Calculated properties

Task: estimate the HSE06 hybrid DFT result for orthorhombic Cu<sub>2</sub>WTe<sub>2</sub>Se<sub>2</sub> in #42.
Answer: computed direct band gap 1.40 eV and computed band gap with SOC 1.23 eV

Q: What does r²SCAN+rVV10 give for Na2Si7As6 in P21/m?
A: The heat of formation is -0.23 eV/atom.

Task: estimate the r2SCAN meta-GGA result for the monoclinic NbMoO<sub>4</sub>(100) surface in #4.
Answer: E<sub>vac</sub> − E<sub>VBM</sub> 4.48 eV

Q: What does r2SCAN meta-GGA give for tetragonal Zn<sub>2</sub>Ta<sub>2</sub>NF<sub>11</sub> in #139?
A: The E<sub>ST</sub> (hole) is 1.54 eV and the depth of the in-gap state of the self-trapped hole is 3.24 eV.

Q: What does r2SCAN meta-GGA give for monoclinic Cr<sub>2</sub>Zr<sub>2</sub>SiO<sub>12</sub> in #15?
A: The modulus of rigidity (G) is 23 GPa and the E-modulus is 59 GPa.

Q: What does r2SCAN meta-GGA give for orthorhombic VAlB<sub>4</sub> in #71?
A: The crystallographic density D<sub>x</sub> is 4.10 g cm⁻³, the E<sub>compound</sub> − E<sub>competing</sub> phases is 23 meV/atom and the density of states at the Fermi level is 0.21 per eV per atom.

Task: estimate the r2SCAN meta-GGA result for monoclinic YHf<sub>2</sub>Zr<sub>10</sub>C<sub>8</sub>O<sub>8</sub> in #12.
Answer: crystallographic density D<sub>x</sub> 6.51 g cm⁻³, E<sub>compound</sub> − E<sub>competing</sub> phases 103 meV/atom and density of states at the Fermi level 0.12 per eV per atom

Task: estimate the r2SCAN meta-GGA result for tetragonal Sr<sub>2</sub>YW<sub>2</sub>N<sub>6</sub> in #139.
Answer: heat of formation -1.22 eV/atom